Crystal	Case	Theory	Remark	Interatomic distance between the reacting silicon and carbon atoms at the transition state [Å]	Interatomic distance between the reacting zinc and oxygen atoms at the transition state [Å]	Interatomic distance between the reacting silicon and oxygen atoms at the transition state [Å]	Interatomic distance between the reacting zinc and carbon atoms at the transition state [Å]
amorphous SiO2 with 4.1 OH per nm²	reaction O-[C3H9Si]* + ZnEt2 → O-ZnEt* + [C3H9Si]Et (ZnEt2 = diethylzinc) at a full inhibitor layer of (dimethylamino)trimethylsilane (bound by SiMe3(NMe2) + H* → SiC3H9* + C2H7N; 2.8 per nm²), 1.45 nm² cell	r2SCAN+rVV10	one patch of a glass that a learned potential made; the slab has a lower form	2.19	2.00	2.00	2.16